HSE03 predicts that a (0 0 1)-oriented ordered Ge0.5Si0.5O2 surface (P2/c, #13) (7.0 Å thick film) has an electron affinity of 4.10 eV.

rSCAN gives a (11-20)-oriented ordered MgS0.75Te0.25 surface (P3m1, #156) (8.3 Å thick film) an electron affinity of 3.00 eV.

r2SCAN meta-GGA gives a 2D sheet of ordered InSe0.5S0.5 (remark: doubtful) an electron affinity of 4.53 eV.

DFT-LDA gives the (110) surface of rock-salt RbBr (Fm-3m) (12.1 Å film) an electron affinity of 1.39 eV.

GGA-PBE predicts that a (1 1 0)-oriented zinc telluride surface (F-43m, #216) (6.6 Å thick film) has an electron affinity of 3.57 eV. Measurements on ZnTe (zincblende, F-43m) find an electron affinity of 3.53 eV.

GGA-PBE predicts that Sb substituting for S in a sheet of InS (5.56% Sb) (remark: doubtful) has an electron affinity of 5.88 eV.

HSE06@PBE gives a (11-20)-oriented CuPt-type In0.5Al0.5P surface (8.1 Å thick film) an electron affinity of 3.77 eV.

PBE+D3(BJ) gives a sheet of SnO (Pmn21) (4 layers) an electron affinity of 3.36 eV. When SnO (P4/nmm) is measured, the electron affinity is 3.8 eV (printed film about 4 nm thick, UPS).

GGA-PBEsol predicts that a (0 0 1)-oriented Na3HF2 surface (C2/m, #12) (6.3 Å thick film) has an electron affinity of 0.70 eV.

rev-vdW-DF2 gives a 2D sheet of GeSb2Se4 (R3m, #160) (1 monolayer) (remark: doubtful) an electron affinity of 5.74 eV.

r2SCAN meta-GGA predicts that a (001) surface slab of osmium diselenide (approximately 9 Å thick) has an electron affinity of 4.53 eV.

GGA-PBE predicts that a (11-20)-oriented Al2BAs3 surface (P3m1, #156) (3.8 Å thick film) has an electron affinity of 3.92 eV.

GGA-PBEsol gives the (001) surface of Te11Se (C2) (5.9 Å film) an electron affinity of 4.92 eV.

r2SCAN+SOC predicts that a (0 1 0)-oriented Ga2Al2N3As surface (Cm, #8) (8.4 Å thick film) has an electron affinity of 3.76 eV.

r2SCAN+rVV10 predicts that a 2D sheet of PbGeO2 (Pc, #7) (1 monolayer) has an electron affinity of 2.17 eV.

MS2 predicts that a 2D sheet of MoSSe (P-3m1, #164) (layer count 2) has an electron affinity of 3.75 eV.